Simulation summary

When MnCr₆Hf₄VO₃₂ (space group Cm) is calculated with r²SCAN+rVV10, the bulk modulus B is 32 GPa.

We ran DFT (r2SCAN) on InAl2Sb3 (space group Cmc21) and found that its bulk modulus B is 51 GPa.

We ran DFT (r2SCAN) on Ti₄NiCd₄ intermetallic (space group I4/mmm) and found that its bulk modulus B is 93 GPa.

When Ag₂MgSiSe₄ (space group I4̄2m) is calculated with r²SCAN+rVV10, the bulk modulus B is 57 GPa.

We ran DFT (r2SCAN) on barium tantalum sulfide (BaTa₁₂S₈) (space group C2) and found that its bulk modulus B is 74 GPa.

We ran DFT (r2SCAN) on Sr₇Zr(BO₃)₆ (space group R3̄) and found that its bulk modulus B is 44 GPa.

We ran DFT (r2SCAN) on barium cadmium tin oxide (Ba₂CdSnO₅) (space group Ima2) and found that its bulk modulus B is 96 GPa.

When nickel iridium aluminum silicide (Ni₆IrAl₆Si₂) (space group R3̄m) is calculated with DFT (r2SCAN), the bulk modulus B is 175 GPa.

We ran r²SCAN+rVV10 on BiMg₂O₃(OH)₃ (space group Cm) and found that its bulk modulus B is 88 GPa.

We ran r²SCAN+rVV10 on osmium arsenide (OsAs₄) (space group P2₁/c) and found that its bulk modulus B is 137 GPa.

We ran DFT (r2SCAN) on ErPdCu₄ intermetallic (space group F4̄3m) and found that its bulk modulus B is 138 GPa.

We ran DFT (r2SCAN) on Li2AlNbO4 (space group P63/mmc) and found that its bulk modulus B is 161 GPa.